Q: What does r²SCAN+rVV10 give for 8-layer 3R-MoS<sub>2</sub> (AbA BcB CaC AbA BcB CaC AbA BcB) (sites lettered from the bottom, anions in capitals)?
A: The interlayer distance between the facing atomic planes of layers 1 and 2 from the bottom is 3.099 Å, the interlayer distance between the facing atomic planes of layers 2 and 3 from the bottom is 3.089 Å, the interlayer distance between the facing atomic planes of layers 3 and 4 from the bottom is 3.086 Å, the interlayer distance between the facing atomic planes of layers 4 and 5 from the bottom is 3.085 Å, the interlayer distance between the facing atomic planes of layers 5 and 6 from the bottom is 3.086 Å and the interlayer distance between the facing atomic planes of layers 6 and 7 from the bottom is 3.087 Å.

Task: estimate the DFT-LDA result for a 4-layer stack of WS2 in AbA CaC AcA CbC stacking (sites lettered from the bottom, anions in capitals) (remark: not checked against measurements).
Answer: interlayer distance between the facing atomic planes of layers 1 and 2 from the bottom 2.939 Å, interlayer distance between the facing atomic planes of layers 2 and 3 from the bottom 2.948 Å and interlayer distance between the facing atomic planes of layers 3 and 4 from the bottom 2.939 Å

Q: What does optB86b-vdW give for few-layer WSe<sub>2</sub> (4 layers, stacking order AbA CaC AcA CbC) (sites lettered from the bottom, anions in capitals) (remark: not checked against measurements)?
A: The interlayer distance between the facing atomic planes of layers 1 and 2 from the bottom is 3.200 Å, the interlayer distance between the facing atomic planes of layers 2 and 3 from the bottom is 3.190 Å and the interlayer distance between the facing atomic planes of layers 3 and 4 from the bottom is 3.200 Å.

Task: estimate the optB86b-vdW result for a 5-layer stack of BN in Ab Ca Bc Cb Bc stacking (sites lettered from the bottom, anions in capitals) (remark: not checked against measurements).
Answer: interlayer distance between the facing atomic planes of layers 1 and 2 from the bottom 3.258 Å, interlayer distance between the facing atomic planes of layers 2 and 3 from the bottom 3.247 Å, interlayer distance between the facing atomic planes of layers 3 and 4 from the bottom 3.259 Å and interlayer distance between the facing atomic planes of layers 4 and 5 from the bottom 3.270 Å

Task: estimate the rev-vdW-DF2 result for an AbA CaC AcA-stacked WS<sub>2</sub>/MoS<sub>2</sub>/WS<sub>2</sub> heterotrilayer (bottom layer first) (sites lettered from the bottom, anions in capitals, strained to a common lattice) (remark: not checked against measurements).
Answer: interlayer distance between the facing atomic planes of layers 1 and 2 from the bottom 3.036 Å and interlayer distance between the facing atomic planes of layers 2 and 3 from the bottom 3.049 Å